DFT results

Compound, Space group, Case, Theory, Remark, Result
"vacant O site with 2 N occupying 2 adjacent O sites, near the amorphous HfO₂/amorphous SiO₂ interface", -, 0.3 Å into the a-HfO₂ from interface 1, HISS, one site in one model; involves a charge at which two N have bonded as N2 or its anion; the defect moves or rebonds away from this site; an unsure charge correction; the same calculation in HSE06 missed its lab check, +6/+5 trap level above the valence band edge of amorphous HfO₂ 1.51 eV; +5/+4 trap level above the valence band edge of amorphous HfO₂ 2.27 eV
WSi₂, #139, "zirconium substituting for tungsten (Zr_{W}), Δμi ≤ 0 and vacancy E_f ≥ 0 as the only bounds on the rich limits, no limits from other compounds", optB86b-vdW on r²SCAN geometries, not checked against measurements; may not be converged with the cell's size, "solution energy of Zr under W-rich conditions, relative to bulk Zr 0.23 eV; solution energy of Zr under Si-rich conditions, relative to bulk Zr -0.69 eV"
"a rearranged form of bare C54-TiSi2(001), after adsorbing 11.5 N per nm²", -, 1.57 nm² cell, r²SCAN+rVV10, "a rebuilt layer, which a real surface needn't reach", total number of ruptured back bonds in the cell 37
bulk La₂O₃ crystal, P-3m1, etch reaction 1/2 La2O3(s) + 3 HCl(g) + 2 NH3(g) → LaCl3(NH3)2(g) + 1.5 H2O(g), rev-vdW-DF2//r²SCAN+rVV10, only r2SCAN+rVV10 has a lab check's verdict, net reaction energy per atom removed -1.64 eV
clean tantalum (110) surface, -, "ordered monolayer of the alkyne C10H18 (R-C≡CH → RCC* + ½ H2, R = octyl), areal density 3.72 nm⁻², 2-molecule supercell", optB88-vdW on rev-vdW-DF2 geometries, not checked against measurements, reaction energy per molecule relative to the uncoated surface and gas-phase molecules (negative = favorable) -4.67 eV
a 3-atom Sn cluster on monolayer h-BN, -, "lowest form found, unreacted with the surface", r²SCAN+rVV10, this method missed its lab check, "island binding energy per atom with respect to well-separated adatoms (> 0 if bound) 1.49 eV; energy required to detach a single atom from the cluster onto the bare surface as an isolated adatom 2.62 eV; per-atom atomization energy of the supported cluster, to free atoms and the bare surface 2.04 eV"
amorphous In-Ga oxide (In:Ga = 2:1), -, "Ga atom (neighbours O at 1.94, 1.95, 1.98, 1.98 and 1.99 Å; H at 1.83 Å; nearest metal In at 2.86 Å; 1.83 Å from the defect) at an O vacancy holding one H (charge +1; as H on metal; the missing O was bonded to 2 In and 1 Ga; nearest metals In at 1.9 Å, Ga at 2.0 Å, In at 2.5 Å, In at 3.4 Å and In at 3.4 Å)", HSE06 on r²SCAN geometries, such values missed their lab check; a learned potential made the glass, C_Q (e²qQ/h) of ⁷¹Ga -7.4 MHz; quadrupolar asymmetry 0.67
MgO, Fm-3m, "interstitial Na, charge +1", HSE06, -, isotropic on-site force constant of Na 19.1 eV/Å²